Relaxed structures from a DFT study of the reaction GeH3* → GeH2* + H* (decomposition of an adsorbed fragment; the group's H moves to a surface Ge atom that is two bonds from its site, and its Ge atom bonds to a surface Ge atom that is two bonds from its site) at the two atoms of one dimer (Ge-GeH3 and Ge-H) on otherwise clean Ge(001)-2×1, strained by +1.5% in its plane

They can include metastable forms and reference structures, such as a clean host or a free molecule. Learned potentials proposed many of the starting structures, and made any amorphous part.

A slab (Ge113H36), relaxed in r2SCAN+rVV10 with the first 64 atoms held:
149
Lattice="16.241 0 0 0 16.241 0 0 0 25" pbc="T T F"
H 2.03 0.848 6
H 6.09 0.848 6
H 10.151 0.848 6
H 14.211 0.848 6
H 2.03 3.212 6
H 6.09 3.212 6
H 10.151 3.212 6
H 14.211 3.212 6
H 2.03 4.908 6
H 6.09 4.908 6
H 10.151 4.908 6
H 14.211 4.908 6
H 2.03 7.272 6
H 6.09 7.272 6
H 10.151 7.272 6
H 14.211 7.272 6
H 2.03 8.969 6
H 6.09 8.969 6
H 10.151 8.969 6
H 14.211 8.969 6
H 2.03 11.333 6
H 6.09 11.333 6
H 10.151 11.333 6
H 14.211 11.333 6
H 2.03 13.029 6
H 6.09 13.029 6
H 10.151 13.029 6
H 14.211 13.029 6
H 2.03 15.393 6
H 6.09 15.393 6
H 10.151 15.393 6
H 14.211 15.393 6
Ge 2.03 2.03 6.987
Ge 6.09 2.03 6.987
Ge 10.151 2.03 6.987
Ge 14.211 2.03 6.987
Ge 2.03 6.09 6.987
Ge 6.09 6.09 6.987
Ge 10.151 6.09 6.987
Ge 14.211 6.09 6.987
Ge 2.03 10.151 6.987
Ge 6.09 10.151 6.987
Ge 10.151 10.151 6.987
Ge 14.211 10.151 6.987
Ge 2.03 14.211 6.987
Ge 6.09 14.211 6.987
Ge 10.151 14.211 6.987
Ge 14.211 14.211 6.987
Ge 0 2.03 8.387
Ge 4.06 2.03 8.387
Ge 8.12 2.03 8.387
Ge 12.181 2.03 8.387
Ge 0 6.09 8.387
Ge 4.06 6.09 8.387
Ge 8.12 6.09 8.387
Ge 12.181 6.09 8.387
Ge 0 10.151 8.387
Ge 4.06 10.151 8.387
Ge 8.12 10.151 8.387
Ge 12.181 10.151 8.387
Ge 0 14.211 8.387
Ge 4.06 14.211 8.387
Ge 8.12 14.211 8.387
Ge 12.181 14.211 8.387
Ge 4.074 0 9.786
Ge 8.058 0 9.78
Ge 12.191 0 9.786
Ge 16.175 0 9.779
Ge 4.12 4.059 9.777
Ge 8.107 4.057 9.779
Ge 12.242 4.058 9.779
Ge 16.223 4.061 9.786
Ge 4.07 8.12 9.784
Ge 8.071 8.121 9.777
Ge 12.201 8.12 9.78
Ge 16.175 8.121 9.781
Ge 4.12 12.182 9.777
Ge 8.107 12.184 9.779
Ge 12.242 12.182 9.779
Ge 16.223 12.181 9.786
Ge 1.992 0.001 11.08
Ge 10.112 0 11.088
Ge 2.064 4.062 11.081
Ge 10.18 4.058 11.076
Ge 1.992 8.121 11.084
Ge 10.128 8.12 11.081
Ge 2.064 12.181 11.081
Ge 10.181 12.185 11.077
Ge 6.065 -0.001 11.279
Ge 14.181 0 11.278
Ge 6.118 4.052 11.268
Ge 14.234 4.066 11.283
Ge 6.071 8.12 11.262
Ge 14.183 8.12 11.284
Ge 6.117 12.187 11.268
Ge 14.235 12.174 11.283
Ge 10.196 6.08 12.427
Ge 10.196 10.161 12.426
Ge 2.03 2.032 12.451
Ge 10.155 2.033 12.455
Ge 2.03 6.09 12.457
Ge 2.031 10.153 12.454
Ge 2.03 14.212 12.453
Ge 10.154 14.209 12.459
Ge 6.091 2.03 12.73
Ge 14.212 2.031 12.727
Ge 6.078 6.088 12.704
Ge 14.193 6.09 12.74
Ge 14.193 10.15 12.742
Ge 6.077 10.151 12.706
Ge 6.091 14.21 12.729
Ge 14.213 14.209 12.725
Ge 0.098 1.906 14.042
Ge 8.22 1.894 14.047
Ge 3.962 2.154 14.041
Ge 12.087 2.156 14.046
Ge 3.966 5.964 14.047
Ge 12.051 6.004 14.037
Ge 8.233 6.118 13.965
Ge 0.091 6.214 14.041
Ge 0.092 10.024 14.041
Ge 8.233 10.121 13.964
Ge 12.05 10.237 14.037
Ge 3.964 10.276 14.046
Ge 3.964 14.085 14.043
Ge 12.09 14.085 14.048
Ge 0.098 14.331 14.042
Ge 8.218 14.345 14.049
Ge 11.188 -0.001 14.815
Ge 9.169 4.017 14.829
Ge 0.994 4.061 14.815
Ge 3.069 8.119 14.816
Ge 0.994 12.176 14.816
Ge 9.168 12.222 14.829
Ge 3.064 16.239 14.813
Ge 8.96 8.119 15.225
Ge 11.469 8.121 15.188
Ge 8.786 -0.001 15.633
Ge 3.399 4.057 15.631
Ge 11.557 4.079 15.617
Ge 0.668 8.118 15.625
Ge 3.399 12.182 15.632
Ge 11.556 12.162 15.617
Ge 0.663 16.239 15.626
H 11.903 8.122 16.668
H 6.386 8.161 17.191
Ge 7.902 8.122 17.397
H 8.259 6.859 18.176
H 8.319 9.351 18.201

A slab (Ge113H36), relaxed in r2SCAN+rVV10 with the first 64 atoms held:
149
Lattice="16.241 0 0 0 16.241 0 0 0 25" pbc="T T F"
H 2.03 0.848 6
H 6.09 0.848 6
H 10.151 0.848 6
H 14.211 0.848 6
H 2.03 3.212 6
H 6.09 3.212 6
H 10.151 3.212 6
H 14.211 3.212 6
H 2.03 4.908 6
H 6.09 4.908 6
H 10.151 4.908 6
H 14.211 4.908 6
H 2.03 7.272 6
H 6.09 7.272 6
H 10.151 7.272 6
H 14.211 7.272 6
H 2.03 8.969 6
H 6.09 8.969 6
H 10.151 8.969 6
H 14.211 8.969 6
H 2.03 11.333 6
H 6.09 11.333 6
H 10.151 11.333 6
H 14.211 11.333 6
H 2.03 13.029 6
H 6.09 13.029 6
H 10.151 13.029 6
H 14.211 13.029 6
H 2.03 15.393 6
H 6.09 15.393 6
H 10.151 15.393 6
H 14.211 15.393 6
Ge 2.03 2.03 6.987
Ge 6.09 2.03 6.987
Ge 10.151 2.03 6.987
Ge 14.211 2.03 6.987
Ge 2.03 6.09 6.987
Ge 6.09 6.09 6.987
Ge 10.151 6.09 6.987
Ge 14.211 6.09 6.987
Ge 2.03 10.151 6.987
Ge 6.09 10.151 6.987
Ge 10.151 10.151 6.987
Ge 14.211 10.151 6.987
Ge 2.03 14.211 6.987
Ge 6.09 14.211 6.987
Ge 10.151 14.211 6.987
Ge 14.211 14.211 6.987
Ge 0 2.03 8.387
Ge 4.06 2.03 8.387
Ge 8.12 2.03 8.387
Ge 12.181 2.03 8.387
Ge 0 6.09 8.387
Ge 4.06 6.09 8.387
Ge 8.12 6.09 8.387
Ge 12.181 6.09 8.387
Ge 0 10.151 8.387
Ge 4.06 10.151 8.387
Ge 8.12 10.151 8.387
Ge 12.181 10.151 8.387
Ge 0 14.211 8.387
Ge 4.06 14.211 8.387
Ge 8.12 14.211 8.387
Ge 12.181 14.211 8.387
Ge 4.074 0 9.786
Ge 8.057 0 9.779
Ge 12.191 -0.001 9.786
Ge 16.175 0 9.778
Ge 4.121 4.059 9.777
Ge 8.107 4.057 9.779
Ge 12.243 4.058 9.779
Ge 16.224 4.061 9.786
Ge 4.071 8.12 9.784
Ge 8.071 8.12 9.776
Ge 12.201 8.12 9.78
Ge 16.174 8.121 9.781
Ge 4.121 12.182 9.776
Ge 8.108 12.184 9.779
Ge 12.243 12.182 9.779
Ge 16.224 12.181 9.786
Ge 1.992 0.001 11.08
Ge 10.111 0 11.087
Ge 2.065 4.062 11.08
Ge 10.181 4.059 11.076
Ge 1.992 8.122 11.083
Ge 10.128 8.121 11.08
Ge 2.066 12.183 11.08
Ge 10.182 12.184 11.077
Ge 6.065 -0.001 11.279
Ge 14.182 0 11.279
Ge 6.119 4.052 11.268
Ge 14.235 4.066 11.282
Ge 6.071 8.12 11.262
Ge 14.183 8.12 11.284
Ge 6.119 12.187 11.268
Ge 14.235 12.174 11.283
Ge 10.197 6.081 12.427
Ge 10.197 10.161 12.426
Ge 2.03 2.032 12.45
Ge 10.157 2.033 12.454
Ge 2.03 6.09 12.457
Ge 2.031 10.154 12.454
Ge 2.031 14.213 12.453
Ge 10.156 14.21 12.458
Ge 6.091 2.03 12.73
Ge 14.214 2.031 12.726
Ge 6.079 6.088 12.705
Ge 14.194 6.09 12.74
Ge 14.194 10.15 12.741
Ge 6.078 10.151 12.706
Ge 6.092 14.209 12.729
Ge 14.214 14.209 12.726
Ge 0.099 1.905 14.043
Ge 8.221 1.893 14.046
Ge 3.962 2.153 14.041
Ge 12.089 2.155 14.045
Ge 3.967 5.962 14.047
Ge 12.052 6.003 14.037
Ge 8.234 6.119 13.966
Ge 0.091 6.213 14.041
Ge 0.093 10.023 14.041
Ge 8.234 10.121 13.965
Ge 12.052 10.237 14.037
Ge 3.964 10.275 14.045
Ge 3.966 14.083 14.044
Ge 12.092 14.084 14.049
Ge 0.099 14.332 14.042
Ge 8.219 14.347 14.049
Ge 11.19 -0.002 14.816
Ge 9.173 4.016 14.826
Ge 0.994 4.061 14.816
Ge 3.07 8.118 14.814
Ge 0.995 12.175 14.814
Ge 9.173 12.223 14.827
Ge 3.065 16.238 14.812
Ge 8.963 8.12 15.225
Ge 11.471 8.12 15.187
Ge 8.788 0 15.634
Ge 3.4 4.056 15.632
Ge 11.559 4.077 15.619
Ge 0.668 8.118 15.625
Ge 3.4 12.18 15.633
Ge 11.559 12.162 15.62
Ge 0.665 16.238 15.628
H 11.904 8.122 16.667
H 6.411 8.144 17.23
Ge 7.93 8.123 17.41
H 8.315 6.869 18.19
H 8.348 9.36 18.2

A slab (Ge113H36), relaxed in r2SCAN+rVV10 with the first 64 atoms held:
149
Lattice="16.241 0 0 0 16.241 0 0 0 25" pbc="T T F"
H 2.03 0.848 6
H 6.09 0.848 6
H 10.151 0.848 6
H 14.211 0.848 6
H 2.03 3.212 6
H 6.09 3.212 6
H 10.151 3.212 6
H 14.211 3.212 6
H 2.03 4.908 6
H 6.09 4.908 6
H 10.151 4.908 6
H 14.211 4.908 6
H 2.03 7.272 6
H 6.09 7.272 6
H 10.151 7.272 6
H 14.211 7.272 6
H 2.03 8.969 6
H 6.09 8.969 6
H 10.151 8.969 6
H 14.211 8.969 6
H 2.03 11.333 6
H 6.09 11.333 6
H 10.151 11.333 6
H 14.211 11.333 6
H 2.03 13.029 6
H 6.09 13.029 6
H 10.151 13.029 6
H 14.211 13.029 6
H 2.03 15.393 6
H 6.09 15.393 6
H 10.151 15.393 6
H 14.211 15.393 6
Ge 2.03 2.03 6.987
Ge 6.09 2.03 6.987
Ge 10.151 2.03 6.987
Ge 14.211 2.03 6.987
Ge 2.03 6.09 6.987
Ge 6.09 6.09 6.987
Ge 10.151 6.09 6.987
Ge 14.211 6.09 6.987
Ge 2.03 10.151 6.987
Ge 6.09 10.151 6.987
Ge 10.151 10.151 6.987
Ge 14.211 10.151 6.987
Ge 2.03 14.211 6.987
Ge 6.09 14.211 6.987
Ge 10.151 14.211 6.987
Ge 14.211 14.211 6.987
Ge 0 2.03 8.387
Ge 4.06 2.03 8.387
Ge 8.12 2.03 8.387
Ge 12.181 2.03 8.387
Ge 0 6.09 8.387
Ge 4.06 6.09 8.387
Ge 8.12 6.09 8.387
Ge 12.181 6.09 8.387
Ge 0 10.151 8.387
Ge 4.06 10.151 8.387
Ge 8.12 10.151 8.387
Ge 12.181 10.151 8.387
Ge 0 14.211 8.387
Ge 4.06 14.211 8.387
Ge 8.12 14.211 8.387
Ge 12.181 14.211 8.387
Ge 4.087 0.005 9.795
Ge 8.071 -0.001 9.8
Ge 12.177 0.008 9.8
Ge 16.18 0.005 9.775
Ge 12.255 4.044 9.767
Ge 4.118 4.051 9.767
Ge 8.113 4.051 9.78
Ge 16.228 4.06 9.788
Ge 4.076 8.127 9.774
Ge 8.083 8.13 9.783
Ge 12.232 8.138 9.757
Ge 16.195 8.12 9.771
Ge 4.116 12.178 9.784
Ge 8.075 12.179 9.774
Ge 12.202 12.172 9.795
Ge 16.216 12.18 9.785
Ge 1.996 0.005 11.078
Ge 10.203 4.006 11.056
Ge 2.071 4.063 11.08
Ge 2.003 8.117 11.081
Ge 10.183 8.135 11.051
Ge 2.054 12.183 11.082
Ge 10.119 12.151 11.102
Ge 10.117 0.034 11.153
Ge 6.105 4.033 11.249
Ge 6.077 0.02 11.306
Ge 14.181 0.029 11.266
Ge 14.239 4.065 11.278
Ge 6.065 8.131 11.251
Ge 14.206 8.103 11.258
Ge 6.108 12.18 11.295
Ge 14.211 12.175 11.272
Ge 10.282 6.071 12.288
Ge 2.018 10.15 12.447
Ge 2.02 2.033 12.453
Ge 2.049 6.09 12.461
Ge 10.06 10.126 12.491
Ge 2.022 14.216 12.45
Ge 10.06 14.183 12.453
Ge 10.072 2.065 12.572
Ge 6.081 6.08 12.633
Ge 14.187 2.045 12.744
Ge 14.202 6.092 12.728
Ge 6.07 10.131 12.743
Ge 14.226 10.134 12.705
Ge 6.077 14.221 12.738
Ge 14.241 14.225 12.686
Ge 6.112 2.055 12.783
Ge 8.314 6.069 13.647
Ge 0.086 1.913 14.042
Ge 3.955 2.164 14.04
Ge 4.003 5.959 14.043
Ge 12.051 5.972 13.986
Ge 0.097 6.211 14.029
Ge 0.095 10.011 14.05
Ge 12.075 10.059 13.986
Ge 3.941 10.27 14.04
Ge 3.948 14.093 14.043
Ge 0.095 14.344 14.047
Ge 12.104 14.296 13.983
Ge 12.076 2.272 14.096
Ge 8.168 10.037 14.123
Ge 8.193 14.341 14.062
Ge 8.196 2.081 14.217
Ge 3.055 0.012 14.817
Ge 11.067 0.159 14.809
Ge 0.998 4.064 14.815
Ge 3.074 8.103 14.811
Ge 0.98 12.177 14.807
Ge 11.235 12.19 14.829
Ge 8.978 4.308 15.238
Ge 8.85 7.856 15.246
Ge 11.354 8.012 15.188
Ge 8.746 12.202 15.203
Ge 0.651 0.011 15.633
Ge 8.717 0.024 15.637
Ge 3.402 4.062 15.632
Ge 0.669 8.1 15.63
Ge 3.379 12.182 15.623
Ge 11.524 4.177 15.676
H 11.901 8.081 16.627
H 8.558 12.213 16.732
H 6.604 6.107 16.881
Ge 8.144 6.052 16.871
H 8.625 6.137 18.33

A slab (Ge113H38), relaxed in r2SCAN+rVV10 with the first 64 atoms held:
151
Lattice="16.241 0 0 0 16.241 0 0 0 25" pbc="T T F"
H 2.03 0.848 6
H 6.09 0.848 6
H 10.151 0.848 6
H 14.211 0.848 6
H 2.03 3.212 6
H 6.09 3.212 6
H 10.151 3.212 6
H 14.211 3.212 6
H 2.03 4.908 6
H 6.09 4.908 6
H 10.151 4.908 6
H 14.211 4.908 6
H 2.03 7.272 6
H 6.09 7.272 6
H 10.151 7.272 6
H 14.211 7.272 6
H 2.03 8.969 6
H 6.09 8.969 6
H 10.151 8.969 6
H 14.211 8.969 6
H 2.03 11.333 6
H 6.09 11.333 6
H 10.151 11.333 6
H 14.211 11.333 6
H 2.03 13.029 6
H 6.09 13.029 6
H 10.151 13.029 6
H 14.211 13.029 6
H 2.03 15.393 6
H 6.09 15.393 6
H 10.151 15.393 6
H 14.211 15.393 6
Ge 2.03 2.03 6.987
Ge 6.09 2.03 6.987
Ge 10.151 2.03 6.987
Ge 14.211 2.03 6.987
Ge 2.03 6.09 6.987
Ge 6.09 6.09 6.987
Ge 10.151 6.09 6.987
Ge 14.211 6.09 6.987
Ge 2.03 10.151 6.987
Ge 6.09 10.151 6.987
Ge 10.151 10.151 6.987
Ge 14.211 10.151 6.987
Ge 2.03 14.211 6.987
Ge 6.09 14.211 6.987
Ge 10.151 14.211 6.987
Ge 14.211 14.211 6.987
Ge 0 2.03 8.387
Ge 4.06 2.03 8.387
Ge 8.12 2.03 8.387
Ge 12.181 2.03 8.387
Ge 0 6.09 8.387
Ge 4.06 6.09 8.387
Ge 8.12 6.09 8.387
Ge 12.181 6.09 8.387
Ge 0 10.151 8.387
Ge 4.06 10.151 8.387
Ge 8.12 10.151 8.387
Ge 12.181 10.151 8.387
Ge 0 14.211 8.387
Ge 4.06 14.211 8.387
Ge 8.12 14.211 8.387
Ge 12.181 14.211 8.387
Ge 4.087 0.003 9.798
Ge 8.066 0.003 9.792
Ge 12.176 0.008 9.795
Ge 16.177 0.001 9.779
Ge 12.252 4.045 9.76
Ge 4.117 4.051 9.767
Ge 8.104 4.053 9.771
Ge 16.231 4.059 9.785
Ge 4.076 8.128 9.777
Ge 8.079 8.125 9.773
Ge 12.225 8.136 9.756
Ge 16.191 8.123 9.774
Ge 4.124 12.178 9.787
Ge 8.097 12.179 9.785
Ge 12.203 12.171 9.799
Ge 16.214 12.18 9.792
Ge 10.193 4.02 11.038
Ge 10.165 8.16 11.036
Ge 1.994 0 11.081
Ge 10.108 0.02 11.131
Ge 2.07 4.062 11.082
Ge 2.002 8.123 11.082
Ge 2.059 12.184 11.082
Ge 10.138 12.156 11.128
Ge 6.105 4.034 11.249
Ge 6.082 0.007 11.309
Ge 14.174 0.003 11.273
Ge 14.235 4.059 11.267
Ge 6.07 8.141 11.251
Ge 14.2 8.129 11.261
Ge 6.121 12.18 11.296
Ge 14.209 12.172 11.284
Ge 10.263 6.091 12.261
Ge 2.022 2.031 12.452
Ge 10.079 2.062 12.51
Ge 2.054 6.093 12.456
Ge 10.106 10.11 12.495
Ge 2.022 10.154 12.454
Ge 2.023 14.214 12.458
Ge 10.098 14.212 12.458
Ge 6.076 6.088 12.626
Ge 14.209 2.034 12.727
Ge 14.243 6.094 12.697
Ge 14.194 10.141 12.74
Ge 14.208 14.213 12.721
Ge 6.108 2.046 12.774
Ge 6.095 10.137 12.754
Ge 6.103 14.211 12.754
Ge 8.309 6.083 13.646
Ge 12.078 6.098 13.912
Ge 12.062 2.094 14.03
Ge 3.955 2.154 14.041
Ge 4.002 5.963 14.042
Ge 0.113 6.212 14.035
Ge 0.089 10.016 14.049
Ge 12.029 10.128 14.014
Ge 3.955 10.274 14.041
Ge 3.961 14.084 14.047
Ge 12.056 14.172 14.004
Ge 0.094 1.904 14.05
Ge 8.213 10.076 14.117
Ge 0.089 14.332 14.05
Ge 8.239 14.291 14.065
Ge 8.217 2.022 14.173
Ge 1.004 4.059 14.814
Ge 3.079 8.111 14.81
Ge 0.986 12.173 14.817
Ge 3.06 16.239 14.819
Ge 11.069 0.014 14.868
Ge 11.35 4.147 15.206
Ge 8.847 4.279 15.225
Ge 8.882 7.871 15.232
Ge 11.383 8.063 15.204
Ge 11.352 12.157 15.248
Ge 8.848 12.192 15.254
Ge 3.408 4.06 15.628
Ge 0.675 8.109 15.63
Ge 3.388 12.178 15.63
Ge 0.656 16.238 15.635
Ge 8.706 16.238 15.643
H 11.913 4.175 16.64
H 11.92 8.005 16.647
H 8.398 12.205 16.727
H 11.904 12.188 16.684
Ge 8.224 6.08 16.886
H 6.688 6.09 16.98
H 8.787 6.079 18.318

A slab (Ge113H36), relaxed in r2SCAN+rVV10 with the first 64 atoms held:
149
Lattice="16.241 0 0 0 16.241 0 0 0 25" pbc="T T F"
H 2.03 0.848 6
H 6.09 0.848 6
H 10.151 0.848 6
H 14.211 0.848 6
H 2.03 3.212 6
H 6.09 3.212 6
H 10.151 3.212 6
H 14.211 3.212 6
H 2.03 4.908 6
H 6.09 4.908 6
H 10.151 4.908 6
H 14.211 4.908 6
H 2.03 7.272 6
H 6.09 7.272 6
H 10.151 7.272 6
H 14.211 7.272 6
H 2.03 8.969 6
H 6.09 8.969 6
H 10.151 8.969 6
H 14.211 8.969 6
H 2.03 11.333 6
H 6.09 11.333 6
H 10.151 11.333 6
H 14.211 11.333 6
H 2.03 13.029 6
H 6.09 13.029 6
H 10.151 13.029 6
H 14.211 13.029 6
H 2.03 15.393 6
H 6.09 15.393 6
H 10.151 15.393 6
H 14.211 15.393 6
Ge 2.03 2.03 6.987
Ge 6.09 2.03 6.987
Ge 10.151 2.03 6.987
Ge 14.211 2.03 6.987
Ge 2.03 6.09 6.987
Ge 6.09 6.09 6.987
Ge 10.151 6.09 6.987
Ge 14.211 6.09 6.987
Ge 2.03 10.151 6.987
Ge 6.09 10.151 6.987
Ge 10.151 10.151 6.987
Ge 14.211 10.151 6.987
Ge 2.03 14.211 6.987
Ge 6.09 14.211 6.987
Ge 10.151 14.211 6.987
Ge 14.211 14.211 6.987
Ge 0 2.03 8.387
Ge 4.06 2.03 8.387
Ge 8.12 2.03 8.387
Ge 12.181 2.03 8.387
Ge 0 6.09 8.387
Ge 4.06 6.09 8.387
Ge 8.12 6.09 8.387
Ge 12.181 6.09 8.387
Ge 0 10.151 8.387
Ge 4.06 10.151 8.387
Ge 8.12 10.151 8.387
Ge 12.181 10.151 8.387
Ge 0 14.211 8.387
Ge 4.06 14.211 8.387
Ge 8.12 14.211 8.387
Ge 12.181 14.211 8.387
Ge 4.087 0.003 9.796
Ge 8.068 0.004 9.793
Ge 12.172 0.008 9.799
Ge 16.178 0.001 9.778
Ge 12.252 4.045 9.761
Ge 4.116 4.051 9.766
Ge 8.103 4.054 9.771
Ge 16.231 4.059 9.783
Ge 4.074 8.129 9.774
Ge 8.08 8.126 9.776
Ge 12.223 8.136 9.759
Ge 16.192 8.123 9.772
Ge 4.125 12.178 9.787
Ge 8.097 12.18 9.787
Ge 12.204 12.172 9.8
Ge 16.215 12.18 9.791
Ge 10.194 4.016 11.04
Ge 10.167 8.164 11.048
Ge 1.995 0.002 11.079
Ge 10.108 0.022 11.142
Ge 2.069 4.062 11.081
Ge 2.002 8.123 11.081
Ge 2.06 12.185 11.081
Ge 10.139 12.162 11.131
Ge 6.064 8.142 11.246
Ge 6.08 0.008 11.306
Ge 14.176 0.002 11.269
Ge 6.103 4.032 11.25
Ge 14.237 4.058 11.265
Ge 14.201 8.127 11.258
Ge 6.121 12.18 11.298
Ge 14.211 12.172 11.282
Ge 10.258 6.083 12.265
Ge 2.023 2.032 12.45
Ge 10.069 2.075 12.527
Ge 2.052 6.093 12.455
Ge 10.097 10.125 12.506
Ge 2.022 10.155 12.451
Ge 2.024 14.215 12.456
Ge 10.088 14.208 12.473
Ge 6.068 6.09 12.621
Ge 14.216 2.032 12.722
Ge 14.245 6.093 12.695
Ge 14.198 10.14 12.736
Ge 14.212 14.212 12.718
Ge 6.105 2.044 12.774
Ge 6.092 10.134 12.752
Ge 6.1 14.214 12.753
Ge 8.297 6.089 13.644
Ge 12.088 6.083 13.918
Ge 0.096 1.902 14.049
Ge 12.079 2.093 14.035
Ge 3.953 2.152 14.039
Ge 3.999 5.962 14.04
Ge 0.112 6.21 14.033
Ge 0.09 10.013 14.046
Ge 12.042 10.131 14.018
Ge 3.954 10.272 14.039
Ge 3.96 14.083 14.045
Ge 12.07 14.154 14.012
Ge 0.09 14.331 14.047
Ge 8.201 10.074 14.126
Ge 8.224 14.3 14.074
Ge 8.203 2.016 14.185
Ge 11.085 0.005 14.847
Ge 1.001 4.057 14.814
Ge 3.077 8.109 14.809
Ge 0.985 12.172 14.813
Ge 3.059 16.236 14.817
Ge 11.353 4.134 15.231
Ge 8.829 4.279 15.221
Ge 8.883 7.87 15.231
Ge 11.386 8.058 15.191
Ge 8.832 12.195 15.256
Ge 11.357 12.152 15.282
Ge 3.407 4.058 15.626
Ge 0.673 8.107 15.628
Ge 3.386 12.176 15.628
Ge 0.655 16.236 15.635
Ge 8.72 16.238 15.649
H 11.921 8.008 16.634
H 8.368 12.207 16.725
Ge 8.221 6.081 16.886
H 6.686 6.105 16.994
H 8.797 6.079 18.313

A slab (Ge113H36), relaxed in r2SCAN+rVV10 with the first 64 atoms held:
149
Lattice="16.241 0 0 0 16.241 0 0 0 25" pbc="T T F"
H 2.03 0.848 6
H 6.09 0.848 6
H 10.151 0.848 6
H 14.211 0.848 6
H 2.03 3.212 6
H 6.09 3.212 6
H 10.151 3.212 6
H 14.211 3.212 6
H 2.03 4.908 6
H 6.09 4.908 6
H 10.151 4.908 6
H 14.211 4.908 6
H 2.03 7.272 6
H 6.09 7.272 6
H 10.151 7.272 6
H 14.211 7.272 6
H 2.03 8.969 6
H 6.09 8.969 6
H 10.151 8.969 6
H 14.211 8.969 6
H 2.03 11.333 6
H 6.09 11.333 6
H 10.151 11.333 6
H 14.211 11.333 6
H 2.03 13.029 6
H 6.09 13.029 6
H 10.151 13.029 6
H 14.211 13.029 6
H 2.03 15.393 6
H 6.09 15.393 6
H 10.151 15.393 6
H 14.211 15.393 6
Ge 2.03 2.03 6.987
Ge 6.09 2.03 6.987
Ge 10.151 2.03 6.987
Ge 14.211 2.03 6.987
Ge 2.03 6.09 6.987
Ge 6.09 6.09 6.987
Ge 10.151 6.09 6.987
Ge 14.211 6.09 6.987
Ge 2.03 10.151 6.987
Ge 6.09 10.151 6.987
Ge 10.151 10.151 6.987
Ge 14.211 10.151 6.987
Ge 2.03 14.211 6.987
Ge 6.09 14.211 6.987
Ge 10.151 14.211 6.987
Ge 14.211 14.211 6.987
Ge 0 2.03 8.387
Ge 4.06 2.03 8.387
Ge 8.12 2.03 8.387
Ge 12.181 2.03 8.387
Ge 0 6.09 8.387
Ge 4.06 6.09 8.387
Ge 8.12 6.09 8.387
Ge 12.181 6.09 8.387
Ge 0 10.151 8.387
Ge 4.06 10.151 8.387
Ge 8.12 10.151 8.387
Ge 12.181 10.151 8.387
Ge 0 14.211 8.387
Ge 4.06 14.211 8.387
Ge 8.12 14.211 8.387
Ge 12.181 14.211 8.387
Ge 4.08 0.001 9.79
Ge 8.063 0.001 9.784
Ge 16.173 0 9.78
Ge 4.116 4.054 9.768
Ge 8.118 4.062 9.792
Ge 12.224 4.071 9.798
Ge 16.23 4.056 9.776
Ge 4.071 8.12 9.778
Ge 8.072 8.12 9.775
Ge 12.212 8.121 9.778
Ge 16.18 8.121 9.774
Ge 4.113 12.187 9.765
Ge 8.116 12.178 9.787
Ge 12.232 12.172 9.791
Ge 16.232 12.186 9.773
Ge 12.193 16.238 9.787
Ge 1.992 0.003 11.078
Ge 10.121 0.009 11.092
Ge 2.066 4.057 11.076
Ge 10.169 4.073 11.148
Ge 1.995 8.118 11.078
Ge 10.134 8.101 11.075
Ge 2.064 12.186 11.077
Ge 10.175 12.156 11.129
Ge 6.106 4.025 11.247
Ge 6.105 12.212 11.242
Ge 6.072 0.015 11.288
Ge 14.18 0.008 11.28
Ge 14.244 4.042 11.255
Ge 6.07 8.112 11.252
Ge 14.194 8.115 11.278
Ge 14.247 12.202 11.256
Ge 2.027 6.088 12.45
Ge 2.029 10.153 12.442
Ge 2.029 2.031 12.454
Ge 10.125 2.018 12.483
Ge 10.219 6.151 12.512
Ge 10.231 10.079 12.481
Ge 2.03 14.213 12.45
Ge 10.162 14.209 12.467
Ge 6.033 10.175 12.647
Ge 14.188 2.033 12.732
Ge 6.056 6.059 12.66
Ge 14.215 6.057 12.693
Ge 14.239 10.183 12.684
Ge 6.089 14.218 12.726
Ge 14.212 14.217 12.724
Ge 6.123 2.034 12.758
Ge 8.149 10.203 13.945
Ge 0.086 1.907 14.035
Ge 3.972 2.159 14.036
Ge 3.968 5.95 14.031
Ge 8.168 5.963 13.963
Ge 12.128 5.957 14.047
Ge 0.087 6.206 14.024
Ge 0.099 10.032 14.026
Ge 12.144 10.235 14.025
Ge 3.957 10.283 14.033
Ge 3.962 14.094 14.04
Ge 0.096 14.34 14.04
Ge 8.261 1.984 14.071
Ge 12.07 2.202 14.063
Ge 12.089 14.119 14.054
Ge 8.213 14.395 14.054
Ge 3.064 0.011 14.809
Ge 11.177 0.042 14.812
Ge 0.991 4.056 14.808
Ge 3.079 8.113 14.79
Ge 0.997 12.186 14.807
Ge 9.196 12.279 14.813
Ge 8.515 8.093 15.065
Ge 12.253 8.105 15.246
Ge 9.003 4.028 15.272
Ge 0.662 0.006 15.623
Ge 8.784 0.048 15.623
Ge 3.396 4.055 15.627
Ge 0.667 8.116 15.603
Ge 3.401 12.188 15.626
Ge 11.578 12.162 15.586
Ge 11.558 4.09 15.686
H 13.491 8.127 16.178
H 8.277 4.102 16.635
Ge 10.28 8.127 16.693
H 10.181 9.391 17.549
H 10.179 6.884 17.579
